Formula  System  Theory  Remark  Result
initially bare tetragonal SrTiO3(001), TiO2-ended, after replacing 7.4 O per nm² by S  1.21 nm² cell  r²SCAN+rVV10  a rebuilt layer, which a real surface needn't reach; from a provisional projection  mean ICOHP in the starting surface of the strontium–oxygen back bonds that remain intact, surface Sr subsequently bonded to 1 added S -0.57 eV; avg. ICOHP (Sr–O back bonds, intact), after modification, surface Sr bound to 1 added S -0.58 eV
α-quartz SiO2(0001) with 9.7 geminal silanols per nm², after replacing 9.7 OH per nm² by Cl  1.44 nm² cell  r²SCAN+rVV10  a rebuilt layer, which a real surface needn't reach; from a provisional projection  average ICOHP of uncleaved silicon–oxygen back bonds before the surface is modified (raised surface Si with 2 added Cl attached) -9.14 eV; ICOHP on the modified surface averaged over the intact backbonds to O neighbors of a raised surface Si bearing 2 added Cl -8.57 eV